Formula  Symmetry  Theory  Formation energy per atom [eV/atom]
EuLi2Ag3  Cmmm, No. 65  SevenNet-0 (machine-learned potential)  -0.26